| formula | space group | method | result |
|---|---|---|---|
| AsGe2S3Sc6 | C2/m | r²SCAN | elastic constant (C44) 78.4 GPa; elastic constant (C55) 53.8 GPa; elastic constant (C66) 53.0 GPa; elastic constant (C15) 11.6 GPa; elastic constant (C25) -5.6 GPa; elastic constant (C35) -6.5 GPa |
| CrW | Imma | r²SCAN | mean Bader basin volume (W) 16.8 Å³; mean Bader basin volume (Cr) 11.1 Å³ |
| In3LaY | Cmcm | r²SCAN | shear modulus 30.9 GPa; Young's modulus 78.3 GPa; Poisson ratio 0.27; density 6.77 g/cm³; hydrostatic bulk modulus 52.2 GPa; universal anisotropy index 2.6 |
| Pd3Ti4V | P4/mmm | r²SCAN | magnetic moment 0.0 μB per atom |